r²SCAN+rVV10 gives InScSe₂ (R3̄m, No. 166) a crystallographic density Dx of 5.27 g/cc, a signed distance to the hull of all other phases (positive above) of 36 meV atom⁻¹ and a cohesive energy of 4.43 eV atom⁻¹. r²SCAN+rVV10 gives Bi₁₁GdGe₁₂Te₃₆ (P3, No. 143) a crystallographic density Dx of 6.42 g/cc, a signed distance to the hull of all other phases (positive above) of 30 meV atom⁻¹ and a cohesive energy of 3.07 eV atom⁻¹. r2SCAN predicts that ScSiSb (P4/nmm, No. 129) has a crystallographic density Dx of 5.24 g/cc, a signed distance to the hull of all other phases (positive above) of 263 meV atom⁻¹, a cohesive energy of 4.22 eV atom⁻¹ and a density of states at the Fermi level of 0.56 per eV per atom. r²SCAN+U gives CuMg32V7O40 (P4/m) a crystallographic density Dx of 4.02 g/cc and a signed distance to the hull of all other phases (positive above) of 43 meV atom⁻¹. r2SCAN predicts that ZnW₄Zr (P4/nmm, No. 129) has a crystallographic density Dx of 14.65 g/cc, a signed distance to the hull of all other phases (positive above) of 114 meV atom⁻¹, a cohesive energy of 6.52 eV atom⁻¹ and a density of states at the Fermi level of 0.57 per eV per atom. r²SCAN+rVV10 predicts that SnCu₂Cs₂Se₄ (Ibam, No. 72) has a crystallographic density Dx of 5.41 g/cc, a signed distance to the hull of all other phases (positive above) of 13 meV atom⁻¹ and a cohesive energy of 3.46 eV atom⁻¹. r²SCAN+rVV10 gives cadmium metaarsenate (P6₃/mcm, No. 193) a crystallographic density Dx of 5.98 g/cc, a signed distance to the hull of all other phases (positive above) of 13 meV atom⁻¹ and a cohesive energy of 4.19 eV atom⁻¹. r2SCAN gives AlAuLi (F4̄3m, No. 216) a crystallographic density Dx of 7.05 g/cc, a signed distance to the hull of all other phases (positive above) of 167 meV atom⁻¹, a cohesive energy of 3.24 eV atom⁻¹ and a density of states at the Fermi level of 0.42 per eV per atom. r2SCAN gives GaZnEr (P6₃mc, No. 186) a crystallographic density Dx of 8.68 g/cc, a signed distance to the hull of all other phases (positive above) of -65 meV atom⁻¹ and a density of states at the Fermi level of 0.12 per eV per atom. r2SCAN gives Mo₂KO₅ (Pnma, No. 62) a crystallographic density Dx of 4.63 g/cc, a signed distance to the hull of all other phases (positive above) of 128 meV atom⁻¹ and a cohesive energy of 5.35 eV atom⁻¹. optB86b-vdW predicts that B₃S₃Cl₃ (P6₃/m, No. 176) has a crystallographic density Dx of 1.78 g/cc and a signed distance to the hull of all other phases (positive above) of -10 meV atom⁻¹. vdW-DF-cx predicts that GaSiSe (R3̄m, No. 166) has a crystallographic density Dx of 4.22 g/cc and a signed distance to the hull of all other phases (positive above) of 7 meV atom⁻¹. r2SCAN predicts that K3Cu2GeP3 (Cmcm) has a crystallographic density Dx of 3.27 g/cc, a signed distance to the hull of all other phases (positive above) of -18 meV atom⁻¹ and a cohesive energy of 3.15 eV atom⁻¹. r2SCAN predicts that ScLaGe (I4/mmm, No. 139) has a crystallographic density Dx of 5.45 g/cc, a signed distance to the hull of all other phases (positive above) of -39 meV atom⁻¹ and a density of states at the Fermi level of 0.51 per eV per atom. r²SCAN+U gives Cr₃Tl₂O₁₂ (R3̄, No. 148) a crystallographic density Dx of 4.30 g/cc and a signed distance to the hull of all other phases (positive above) of 21 meV atom⁻¹. r2SCAN gives Sc₅GeSe₅ (C2/m, No. 12) a crystallographic density Dx of 4.73 g/cc, a signed distance to the hull of all other phases (positive above) of -18 meV atom⁻¹, a cohesive energy of 5.12 eV atom⁻¹ and a density of states at the Fermi level of 0.23 per eV per atom. r2SCAN gives LiBC₇ (Pmmm, No. 47) a crystallographic density Dx of 2.00 g/cc, a signed distance to the hull of all other phases (positive above) of 53 meV atom⁻¹, a cohesive energy of 6.88 eV atom⁻¹ and a density of states at the Fermi level of 0.03 per eV per atom. r2SCAN predicts that ReBiO₅ (P2₁2₁2₁, No. 19) has a crystallographic density Dx of 6.29 g/cc, a signed distance to the hull of all other phases (positive above) of -14 meV atom⁻¹ and a cohesive energy of 5.04 eV atom⁻¹. r2SCAN predicts that ZrPtO₄ (P4̄2₁m, No. 113) has a crystallographic density Dx of 8.14 g/cc, a signed distance to the hull of all other phases (positive above) of 83 meV atom⁻¹ and a cohesive energy of 5.89 eV atom⁻¹. r2SCAN gives Nb₂TiB₆ (P6/mmm, No. 191) a crystallographic density Dx of 6.12 g/cc, a signed distance to the hull of all other phases (positive above) of -2 meV atom⁻¹, a cohesive energy of 6.96 eV atom⁻¹ and a density of states at the Fermi level of 0.24 per eV per atom. r2SCAN predicts that rock-salt MgS (Fm-3m) has a crystallographic density Dx of 2.67 g/cc, a signed distance to the hull of all other phases (positive above) of -843 meV atom⁻¹ and a cohesive energy of 4.00 eV atom⁻¹. Experimentally, it has a density of 2.68 g/cm³ (cubic, 298 K) and a cohesive energy of 739 kJ/mol (heats of formation). r2SCAN predicts that KGaTe2 (I4/mcm) has a crystallographic density Dx of 4.63 g/cc, a signed distance to the hull of all other phases (positive above) of -41 meV atom⁻¹ and a cohesive energy of 2.90 eV atom⁻¹. r²SCAN+U gives In2V2O7 (Fd-3m) a crystallographic density Dx of 6.18 g/cc. r2SCAN predicts that Sr3Nb6Cl2F18 (P-3m1) has a crystallographic density Dx of 4.32 g/cc and a signed distance to the hull of all other phases (positive above) of 33 meV atom⁻¹. PBEsol gives AcY₂S₄ (Cmcm, No. 63) a crystallographic density Dx of 5.31 g/cc, a signed distance to the hull of all other phases (positive above) of 11 meV atom⁻¹ and a density of states at the Fermi level of 0.28 per eV per atom. r²SCAN+rVV10 predicts that InCaN (Cmcm, No. 63) has a crystallographic density Dx of 5.30 g/cc, a signed distance to the hull of all other phases (positive above) of -62 meV atom⁻¹, a cohesive energy of 4.02 eV atom⁻¹ and a density of states at the Fermi level of 0.04 per eV per atom. PBEsol gives magnesium (Fd3̄m, No. 227) a crystallographic density Dx of 1.73 g/cc, a signed distance to the hull of all other phases (positive above) of 76 meV atom⁻¹ and a density of states at the Fermi level of 0.40 per eV per atom. As measured, Mg (P63/mmc) has a density of 1750 kg/m³ (250 K). r2SCAN predicts that VK₂RbO₄ (Pnma, No. 62) has a crystallographic density Dx of 3.23 g/cc, a signed distance to the hull of all other phases (positive above) of -9 meV atom⁻¹ and a cohesive energy of 4.67 eV atom⁻¹. r2SCAN predicts that NbAlBaRaO₆ (F4̄3m, No. 216) has a crystallographic density Dx of 7.41 g/cc, a signed distance to the hull of all other phases (positive above) of 53 meV atom⁻¹ and a cohesive energy of 6.21 eV atom⁻¹. revTPSS predicts that OsW₂Ta (P4/nmm, No. 129) has a crystallographic density Dx of 19.45 g/cc and a density of states at the Fermi level of 0.49 per eV per atom. rev-vdW-DF2 predicts that Th2Te3 (I4/mmm) has a crystallographic density Dx of 9.36 g/cc, a signed distance to the hull of all other phases (positive above) of 104 meV atom⁻¹ and a density of states at the Fermi level of 0.84 per eV per atom. r²SCAN+rVV10 gives Si₇C₇F (P3̄m1, No. 164) a crystallographic density Dx of 3.16 g/cc, a signed distance to the hull of all other phases (positive above) of 40 meV atom⁻¹ and a cohesive energy of 6.44 eV atom⁻¹.